First-principles data

- gaseous BMe3, name: trimethylborane: ωB97X-D3(BJ) zero-point vibrational energy 3.079 eV
- the gas-phase dissociative electron attachment e⁻ + SiMe3(NEt2) → SiMe2(NEt2) + CH3⁻: r2SCAN-D4//ωB97X-D3(BJ) (remark: not checked against measurements) thermochemical threshold at 0 K 3.65 eV
- interstitial O at the 180° domain wall on (010) in polar orthorhombic (Pca21) HfO2, tetragonal mode in phase across the wall, in-register polar layers, -2 charge state, defect position (0, 0, 0.5) in nonpolar parent cell units, one defect every 53 Å² of wall, non-crossing wall motion (O within its cation tetrahedron): r2SCAN on r2SCAN+rVV10 geometries (remark: not checked against measurements; the defect partly reverses its neighbours; the defect changes its form as the wall passes; a layer can be half reversed, so the wall's places are only nominal; the extra O can hold its layer partly reversed; the wall slides freely from some places; uncorrected for its images' field, which can attract the wall) overall activation energy for the domain wall to cross the defect, easier direction 0.583 eV, highest overall energy barrier for domain-wall motion past the defect in the harder direction 0.584 eV
- P_Se in free-standing puckered monolayer SnSe: HSE06 hybrid DFT (remark: such sites, shapes and spins missed their lab check) net spin magnetic moment (q = +1) 0.0 μ_B, nearest-neighbor distance of the P atom (to Se) in the +1 charge state 2.33 angstrom, P Bader charge, charge state +1 -0.63 e, net spin magnetic moment (q = -1) 0.0 μ_B, nearest-neighbor distance of the P atom (to Sn) in the -1 charge state 2.58 angstrom, P Bader charge, charge state -1 -1.13 e